Computed values

Within RPBE ΔSCF on r²SCAN+rVV10 geometries, a surface Cu atom (bonded to 9 Cu, and to 2 C of the adsorbate; 0.2 Å above the adsorbate-free surface's top heavy atom) beside the adsorbed product of the step C5H5* → C5H4* + H* (earlier: Cp is adsorbed alone) on clean Cu(111) surface (at a coverage of 1.14/nm²) (remark: its lab check passed, but had no case like this; the product may have lower forms) is found to have an EB(Cu 2p3/2) (EF = 0, calibrated to one experimental line) of 932.57 eV and a Cu 2p3/2 binding energy shift relative to the substrate peak of -0.24 eV.